We ran r2SCAN+rVV10 on the band of the Hf-O stretch of OH bonded to Hf (mixed with the motion of the slab's own bonds; the highest in wavenumber of 3 such; one mode per cell) at the reacting site before the step Hf-O-H* + InMe3 → Hf-O-InMe2* + CH4 (earlier: HfCl4 binds at O-H and loses Cl as HCl, then H2O replaces the grafted group's Cl with OH, releasing HCl (three times)) on OH-terminated α-cristobalite SiO$_2$(101) with 4.9 single Si-OH groups per nm² (simulation cell of 1.6 nm²) (remark: not checked against measurements; less sure, as it couples to atoms that were held) and found that its IR band intensity per simulation cell (electric field along the surface normal) is 98 km/mol.
When an N atom (in C2H6N; bonded to 2 C, and to 2 Cu of the surface) of the adsorbed product of the step Ti(NMe2)4 → Ti(NMe2)3* + NMe2* on bare Cu(100) surface (adsorbate coverage of 0.99 per nm²) is calculated with r2SCAN+rVV10 (remark: the product may have lower forms), the N–C bond length is 1.46 Å, the interatomic distance of the N-Cu bond (adsorbate to substrate) is 2.00 Å and the height along the surface normal, measured from the adsorbate-free slab's topmost heavy atom is 1.7 Å.
When an O atom (bonded to 3 Ga; 3.87 Å from the defect) at an O vacancy with one H 4.0 Å away (charge +1; as H on metal; the missing O was bonded to 3 Ga; the metals nearest to the vacant site are Ga at 1.7 Å, Ga at 2.1 Å, Ga at 2.4 Å, Ga at 3.0 Å and Ga at 3.4 Å) in amorphous Ga-Zn-O with Ga:Zn = 5:1 is calculated with LAK on r2SCAN geometries (remark: such values missed their lab check; a learned potential made the glass; includes a lasting rearrangement of the glass), the ¹⁷O quadrupole coupling constant (C_Q) is 4.52 MHz.
When the Co monomer on Al(111) with a quarter of the first-layer atoms replaced by Sn is calculated with RPBE (remark: not checked against measurements; the search for paths was incomplete; the adatom is metastable, as it's lower once it enters or rearranges the surface; it may sink or react before it hops; a saddle lies slightly off the traced path; functionals disagree on its spin; the added element's arrangement is assumed), the lowest hopping diffusion barrier is 0.676 eV and the E$_{exch}$, barrier for swapping with a top-layer atom is 0.487 eV.
When a Cl atom (bonded to Si of the surface; one of 2 alike) of reacted SiCl4 (split into Cl2Si (on N) and 2 × Cl (on Si)) on clean β-Si$_3$N$_4$(10-10) surface (adsorbate coverage of 0.76 per nm²) is calculated with PBEsol ΔSCF on r2SCAN+rVV10 geometries (remark: its lab check passed, but had no case like this; other products may be lower), the BE(Cl 2p3/2) relative to E$_{vac}$ of the surface prior to adsorption (single-line experimental calibration) is 205.26 eV.
When a surface Ta atom (bonded to 5 N, and to O of the adsorbate; 0.1 Å below the adsorbate-free surface's top heavy atom; one of 4 alike) beside intact adsorbed RuO4 on adsorbate-free cubic-phase TaN(100) with structural distortion (adsorbate coverage of 0.65 per nm²) is calculated with r2SCAN ΔSCF on r2SCAN+rVV10 geometries (remark: its lab check passed, but had no case like this; the thin slab distorts; the surface is metastable, as it has a lower form; partly dissociated, with a bond stretched by over 18%; may be in another magnetic state; the slab is probably too thin, so it may be 0.4 eV off; its calibration, in a metal, may not carry over; a bond of the surface opens), the Ta 4f7/2 core-level binding energy relative to E$_F$ (calibrated against one experimental peak) is 24.46 eV.
When an O atom (neighbours Zn at 2.00 Å (which has 4 O), In at 2.12 Å (5 O), In at 2.20 Å (4 O), Zn at 2.27 Å (5 O); 2.88 Å from the defect) at an O vacancy (charge 0; the missing O was bonded to 3 In and 1 Zn; nearest metals Zn at 1.9 Å, In at 1.9 Å, In at 2.1 Å, In at 2.3 Å and Ga at 3.3 Å) in amorphous In-Ga-Zn oxide (In:Ga:Zn = 2:1:3) is calculated with r2SCAN with half a core hole (remark: such values missed their lab check; a learned potential made the glass), the O K-edge NEXAFS onset shift referenced to the same atom without the defect is -1.02 eV and the O K-edge XAS spectral centroid relative to that of the same atom in the absence of the defect is -0.17 eV.
We ran HSE06 on the hydrogen–oxygen-vacancy complex in the vicinity of the Ge(001)–Al$_2$O$_3$ interface (interface 1 (upper Ge(001) against Al$_2$O$_3$) + 0.4 Å into a-Al$_2$O$_3$) (remark: one site in one model; includes a wider rearrangement of the stack; not checked against measurements) and found that its binding energy E$_b$ with respect to a free H atom (E$_F$ at the Ge VBM, E$_b$ > 0 if bound) is 3.51 eV and its hydrogen binding energy referenced to the free atom for a Fermi level in the middle of the germanium band gap (positive when bound) is 3.18 eV.
When a Co$_\text{Al}$ center in rhombohedral LaAlO$_3$ (R-3c, #167) (minimum-energy configuration at every charge state) is calculated with DD-r2SCAN (remark: rough, as the host's stress is far from linear; not checked against measurements), the minimum principal component of the elastic dipole tensor for q = 0 (positive = expansive) is 0.5 eV, the intermediate principal elastic dipole component, charge 0 (sign convention: positive = expansive) is 1.2 eV and the largest eigenvalue of the defect force-dipole tensor at charge 0 (positive when the defect expands the lattice) is 1.2 eV.
We ran r2SCAN+rVV10 on the band of the bend of OH bonded to Al (4 modes per cell) at the reacting site before the step O-H* + HfCl4 → O-HfCl3* + HCl on hydroxylated α-Al$_2$O$_3$(1-102) with terminal and bridging OH densities of 4.1 and 4.1 nm⁻² (simulation cell of 1.2 nm²) (remark: not checked against measurements) and found that its IR band intensity per simulation cell (electric field along the surface normal) is 75 km/mol.
We ran r2SCAN with a full core hole on an O atom (neighbours In at 2.11 Å (which has 6 O), In at 2.13 Å (5 O), In at 2.23 Å (5 O), In at 2.25 Å (6 O)) in amorphous In-Ga-O with In:Ga = 2:1 (defect-free, melt-quenched sample 5, broadened by 1 eV, energy scale aligned to the experimental peak of ZnO) (remark: such values missed their lab check; a learned potential made the glass) and found that its X-ray absorption onset E$_{onset}$ at the O K edge (0.25 Mb criterion) is 531.69 eV, its centroid energy of the O K-edge absorption spectrum between 528 and 548 eV is 538.50 eV, its O K-edge XANES peak energy (peak 1 of 2) is 533.2 eV and its energy of the 2nd of 2 maxima in the oxygen K-edge X-ray absorption spectrum is 539.7 eV.
When the reaction Hf-O + NH3 → Hf-NH2 + H-O of one molecule with one Hf-O bond in HfAl$_2$O$_5$ glass (one typical reaction site, bond length 2.07 Å, first shell of the attacked Hf: 7 O, of the leaving O: 1 Al and 2 Hf at 109° and 114° to the bond) is calculated with PBE0-D3(BJ) on r2SCAN+rVV10 geometries (remark: a learned potential made the glass; the molecule splits at another bond first; the attacked bond doesn't fully break), the theoretical E$_g$ (supercell, Γ, product state) is 6.22 eV.
When wurtzite AlN with P on 2.08% of the anion sites (stress-free, Al48PN47 cell, uniform polarization reversal through the layered hexagonal structure) is calculated with LDA (remark: the same calculation in r2SCAN+rVV10 missed its lab check; real films switch at far lower fields), the E$_c$ (intrinsic, max. path slope, forward) is 28.7 MV/cm and the ideal coercive field from the steepest point of the switching energy profile, backward is 28.7 MV/cm.
When a surface Co atom (bonded to H and 9 Co; level with the adsorbate-free surface's top heavy atom; one of 2 alike) beside the adsorbed product of the step GeH4 → GeH3* + H* on bare Co(0001) surface (adsorbate coverage of 1.19 per nm²) is calculated with PBEsol ΔSCF on r2SCAN+rVV10 geometries (remark: its lab check passed, but had no case like this; its calibration, in a metal, may not carry over; the product may have lower forms; about the mean of a spin-split line), the Co 2p3/2 core-level binding energy relative to E$_F$ (calibrated against one experimental peak) is 778.22 eV.
We ran r2SCAN on an O atom (neighbours Ga at 1.83 Å (which has 4 O), Ga at 2.01 Å (6 O), In at 2.11 Å (5 O)) in amorphous In-Ga-O with In:Ga = 1:1 (quenched structure 5, no defects) (remark: not checked against measurements; a learned potential made the glass) and found that its initial-state O 1s core-level shift (CLS) from the mean O binding energy in the defect-free film is -0.26 eV.
When a 4-atom Re cluster on bare AlN(10-10) (lowest heaped or upright form) is calculated with r2SCAN+rVV10, the minimum intra-cluster Re-Re bond length is 2.21 Å, the shortest distance to a surface N atom is 2.07 Å, the Bader charge transfer from the cluster to the support (positive when the cluster loses electrons) is -0.35 e, the sum of the Hirshfeld spin moments of the cluster atoms is 0.1 Bohr magnetons and the E$_{adh}$, frozen free-cluster reference (positive = bound) is 7.55 eV.
When the H-O pair, with H interstitial and O substituting off-center for Ni, in NiAl (Pm-3m, #221) (structure type: CsCl, supercell size: 108 sites) is calculated with RPBE on rescaled r2SCAN geometries (remark: not checked against measurements; the lone H has another site of nearly the same energy; may include binding to the vacancy beside O), the binding energy of the lowest-energy configuration found (positive = attractive) is 0.355 eV.
We ran optB88-vdW//rev-vdW-DF2 on the decomposition of surface-bound N$_2$O to surface-bound N$_2$ and O on Ir(111) with 2.9 coadsorbed CH$_2$CHCH$_2$ per nm² (A = 1.03 nm²) (remark: the same calculation in rev-vdW-DF2 missed its lab check on clean surfaces' barriers) and found that its activation energy from the adsorbed reactant is 0.01 eV, its E$_{TS}$ − E(separately adsorbed products) is 1.95 eV, its transition-state energy referenced to the vapor-phase reactant is -0.98 eV and its change in transition-state energy from the clean surface, with both energies relative to the gas is -0.41 eV.
When a Ti atom (bonded to 4 F, and to 2 O of the surface) of intact adsorbed TiF4 on hydroxyl-covered monoclinic HfO$_2$(-111) with OH densities of 2.3 nm⁻² (terminal) and 2.3 nm⁻² (bridging) (adsorbate coverage of 0.76 per nm²) is calculated with r2SCAN+rVV10, the shortest Ti–F bond length is 1.78 Å, the d$_{max}$(Ti–F) is 1.96 Å, the closest Ti–O contact distance to the surface is 2.00 Å, the maximum bond length r$_{max}$(Ti–O_surf) is 2.03 Å and the height along the surface normal, measured from the adsorbate-free slab's topmost heavy atom is 0.7 Å.
When the reaction H(g) → H(surface) on initially unpassivated ruthenium (10-10) surface with hydrogen adsorbed to an areal density of 26.2 atoms/nm² (cell area 0.92 nm²) is calculated with r2SCAN+rVV10 (remark: this method missed its lab check; r2SCAN+rVV10's magnetism here may be an artefact), the integral reaction energy at this coverage, averaged from zero coverage is -2.71 eV.
When the gas-phase silylation Ti(CH3)2Cp2 + SiH4 → Ti(SiH3)(CH3)2Cp + CpH is calculated with transition-state theory with Eckart tunneling on ωB97M-V//ωB97X-D3(BJ) (remark: not checked against measurements; part of the path wasn't followed, so the barrier may be higher), the high-pressure-limit log₁₀(reaction efficiency per collision) at 100 °C is -36.6, the high-pressure-limit log₁₀(reaction efficiency per collision) at 200 °C is -30.0, the high-pressure-limit log₁₀(reaction efficiency per collision) at 300 °C is -25.8 and the high-pressure-limit log₁₀(reaction efficiency per collision) at 400 °C is -22.7.
We ran RPBE on the Co monomer on Ta(110) with a quarter of the first-layer atoms replaced by Zn (remark: not checked against measurements; functionals disagree on its spin; the added element's arrangement is assumed) and found that its lowest hopping diffusion barrier is 0.884 eV.
We ran binary-encounter-Bethe (BEB) theory on G0W0 levels//ωB97X-D3(BJ) on gaseous BHMe2 (name: dimethylborane) (remark: not checked against measurements) and found that its total ionisation cross section σ$_{ion}$ for 100 eV electrons is 8.49 Å², its total ionisation cross section σ$_{ion}$ for 200 eV electrons is 6.60 Å², its total ionisation cross section σ$_{ion}$ for 500 eV electrons is 3.80 Å² and its total ionisation cross section σ$_{ion}$ for 1000 eV electrons is 2.29 Å².
We ran r2SCAN+rVV10 on O2 adsorbed on bare TiC(100) (coverage 0.82 per nm², intact) (remark: at best metastable, as a reacted form is lower in r2SCAN+rVV10) and found that its surface distortion energy is 1.11 eV, its ΔE$_{def}$ of the adsorbate is 0.83 eV, its interaction term of the adsorption energy, with adsorbate and surface in their deformed geometries is -2.64 eV, its nonlocal dispersion contribution to the adsorption energy is -0.15 eV, its ΔZPE of adsorption is 0.05 eV and its highest harmonic wavenumber of the adsorbate is 919 cm-1.